First-principles data

## CrSiTe3 [R-3, No. 148], temp. 600 K
r²SCAN+rVV10 results
median speed (heat carriers along the worst direction): 1.0 km/s
median lifetime (heat carriers along the worst direction): 30 ps